{"formula": "AlMe2Cl on clean Cu(110)", "case": "undissociated, 0.93 molecules/nm²", "xc": "vdW-DF2", "shortest Al(adsorbate)-Cu(surface) bond length [Å]": 2.74}
{"formula": "surface-bound AlH2 on aluminum-terminated θ-CuAl2(001)", "xc": "rev-vdW-DF2", "shortest adsorbate-to-substrate Al–Cu bond distance [Å]": 2.57, "nearest-neighbour distance from adsorbate Al to surface Al [Å]": 2.71, "shortest adsorbate-to-substrate H–Al bond distance [Å]": 1.76, "maximum Al-H bond length within the adsorbate [Å]": 1.79}